Q: What does HSE06 (relaxed in HSE06) give for interstitial H in amorphous In-W oxide (In:W = 14:1) (Fermi level at the conduction band minimum, against ½H2) (remark: a learned potential made the glass; not checked against measurements; single trapped electrons weren't searched, and may be lower in hybrids; some of its traps are shallow in r2SCAN, and may ionise in a larger cell)?
A: The std. dev. of formation energy over sites, q = -1 is 0.39 eV.

Task: estimate the r2SCAN ΔSCF result for an In atom (neighbours O at 2.10, 2.12, 2.15 and 2.23 Å; H at 1.84 Å; nearest metal In at 3.17 Å; 1.84 Å from the defect) at an O vacancy holding two H (charge 0; as two H on metals; the missing O was bonded to 3 In and 1 Zn; nearest metals In at 2.2 Å, Zn at 2.2 Å, In at 2.3 Å, In at 2.5 Å and Ga at 3.2 Å) in amorphous 4:1:1 indium-gallium-zinc oxide (remark: not checked against measurements; a learned potential made the glass).
Answer: ΔBE(In 3d) relative to the In mean in the defect-free film 0.18 eV

Task: estimate the r2SCAN+rVV10//rev-vdW-DF2 result for SiHCl2 on Si-terminated TaSi2(10-12) with 11.8 preadsorbed Si atoms per nm² (supercell area of 1.53 nm²) (remark: the same calculation in rev-vdW-DF2 missed its lab check on clean surfaces).
Answer: E_form (ref. HCl(g), SiH4(g), H2(g)) -2.66 eV

Q: What does r²SCAN give for an H atom (neighbours In at 1.81 Å (which has 4 O), In at 2.00 Å (5 O); nearest O at 2.56 and 2.73 Å) at an O vacancy with one H 2.8 Å away (charge -1; as H on metal; the missing O was bonded to 2 In and 1 Zn; the metals nearest to the vacant site are In at 1.8 Å, Zn at 1.9 Å, In at 2.5 Å, Zn at 2.7 Å and In at 3.6 Å) in amorphous oxide of In and Zn in the atomic ratio 5:1 (remark: such values missed their lab check, which had only other elements; a learned potential made the glass; it may ionize in a larger cell; metals trap two of the electrons, and in HSE06 such forms are almost never as stable as charge +1)?
A: The ²H C_Q is 0.074 MHz and the electric field gradient asymmetry parameter is 0.05.

Q: What does r²SCAN give for an O atom (bonded to 1 In, 1 Ga and 1 Zn; to 2 In, 1 Ga and 1 Zn without the defect; 3.57 Å from the defect) at an O vacancy with one H 2.7 Å away (charge -1; as H on metal; the missing O was bonded to 1 Ga and 2 Zn; the metals nearest to the vacant site are Ga at 1.4 Å, Zn at 1.8 Å, Ga at 2.9 Å, Zn at 3.4 Å and Ga at 3.7 Å) in low-density amorphous structure of InGaZnO4 at 5.53 grams per cubic centimetre (remark: such values missed their lab check; a learned potential made the glass; metals trap two of the electrons, and in HSE06 such forms are almost never as stable as charge +1)?
A: The ¹⁷O quadrupole coupling C_Q (eQV_zz/h) is 3.91 MHz and the electric field gradient asymmetry parameter is 0.72.

Q: What does HSE06 on r2SCAN geometries give for an O atom (bonded to 1 In, 1 Ga and 1 Zn; 3.09 Å from the defect) at an O vacancy (charge +2; the missing O was bonded to 2 In and 1 Ga; nearest metals Ga at 2.4 Å, In at 2.4 Å, In at 2.4 Å, Zn at 3.0 Å and In at 3.6 Å) in amorphous 1:2:1 indium-gallium-zinc oxide (remark: such values missed their lab check; a learned potential made the glass)?
A: The ¹⁷O quadrupole coupling C_Q (eQV_zz/h) is 5.82 MHz.

Q: What does PBEsol give for the band of the symmetric C-H stretch of CH3 bonded to O (one mode per cell) at the reacting site after the step O-H* + SiMe3(OMe) → O-SiMe2(OMe)* + CH4 on Q³ α-cristobalite SiO2(101) surface (4.9 SiOH nm⁻²) (1.6 nm² surface cell) (remark: the product may have lower forms)?
A: The ⟨d⟩ of the stretching bonds is 1.104 Å.

Task: estimate the TASK result for the As_Ga point defect near the Al2O3/As-terminated In0.5Ga0.5As(001) heterointerface (5.5 Å deep in In0.5Ga0.5As, interface 1, top As-terminated In0.5Ga0.5As(001)/Al2O3 interface) (remark: one site in one model; one charge is only metastable; the same calculation in HSE06 missed its lab check).
Answer: Fermi level position above the In0.5Ga0.5As VBM where the stable charge state changes between +2 and +1 -0.03 eV